Simulation summary

monoclinic YOF in P2_1/c, electron transport; r2SCAN + spin-orbit coupling; S at carrier concentration 1e+18 cm⁻³ and T = 900 K -604 μV/K; S at carrier concentration 1e+19 cm⁻³ and T = 900 K -408 μV/K; S at carrier concentration 1e+20 cm⁻³ and T = 900 K -229 μV/K; S at carrier concentration 1e+21 cm⁻³ and T = 900 K -126 μV/K
tetragonal AlHg2AgSe4 in I-42m, hole transport; r2SCAN + spin-orbit coupling (remark: The undoped crystal's own electrons and holes change the coefficient by 10 μV/K or more up to 10¹⁹ per cm³ at 600 K and up to 10²⁰ at 900 K, and the second set's often at heavier doping and lower temperature too. Those values, of which some even have their sign reversed, hang on the gap, and on giving electrons and holes the same relaxation time. r2SCAN usually makes a gap too narrow. HSE06 gives these bands a gap of 0.93 eV); S at carrier concentration 1e+18 cm⁻³ and T = 300 K 598 μV/K; S at carrier concentration 1e+19 cm⁻³ and T = 300 K 402 μV/K; S at carrier concentration 1e+20 cm⁻³ and T = 300 K 223 μV/K; S at carrier concentration 1e+21 cm⁻³ and T = 300 K 97 μV/K